DFT results

| Crystal | Case | Functional | Remark | Result |
|---|---|---|---|---|
| bare GaAs(110) | etch step *GaBr + Br2(g) → *GaBr-Br + Br (on 1 As), where Br is shared with Ga (Br2 splitting its Br-Br bond; once the site has reacted with 1 Br2), 1.35 nm² cell | r2SCAN+rVV10 | the molecule first splits at other atoms; the saddle covers only a later part of the step; charges from the smooth valence density | total Bader charge of the atoms that came from the gas (at the transition state) -0.89 e |
| clean (-111) face of m-HfO2 | reaction NH3 → NH2* + H* (dissociative adsorption), 1.31 nm² surface cell | r2SCAN+rVV10 | charges from the smooth valence density | total Bader charge of the atoms that came from the gas (at the transition state) 0.04 e; total Bader charge of the atoms that came from the gas (with the products adsorbed) 0.06 e |
| (10-10) face of AlN with one F adsorbed on each topmost Al site and one H on each topmost N site | etch step *NH + HCl(g) → Cl (on 1 Al) + *NH-H (HCl splitting its H-Cl bond), 0.93 nm² supercell | r2SCAN+rVV10 | charges from the smooth valence density | total Bader charge of the atoms that came from the gas (at the transition state) -0.22 e |
| β-Si3N4(0001) at surface densities of 6.0 F nm⁻² and 6.0 NH nm⁻² | etch step (*N)2(*NH)SiF + CF4(g) → (*N)2SiF2 + *NH(CF3) (CF4 breaking the Si-N back bond (to *NH)), 1.50 nm² supercell | r2SCAN+rVV10 | charges from the smooth valence density | total Bader charge of the atoms that came from the gas (with the products adsorbed) -0.62 e |
| bare wurtzite ZnO(10-10) | reaction H2 → H* + H* (dissociative adsorption), 1.34 nm² surface cell | r2SCAN+rVV10 | charges from the smooth valence density | total Bader charge of the atoms that came from the gas (at the transition state) 0.04 e |